DFT results

beta-SiC by PBEsol => density 3.22 g/cm³ [experiment: density 3.21 g/cm³ (β (3C), 293 K)]
CaPb$_{2}$ [I4$_{1}$/amd, #141] by r²SCAN => density 8.44 g/cm³, energy above competing phases 32 meV/atom, cohesive energy 3.03 eV/atom, states at Fermi level 0.42 per eV per atom
CaPtF$_{6}$ [R$\bar{3}$, #148] by r2SCAN+rVV10 => density 5.21 g/cm³, energy above competing phases -84 meV/atom, cohesive energy 4.31 eV/atom [experiment: density 4.86 g/cm³ (LiSbF6 type, powder)]
ErOsSi [P$\bar{6}$2m, #189] by r²SCAN => density 12.55 g/cm³, energy above competing phases 49 meV/atom, states at Fermi level 0.28 per eV per atom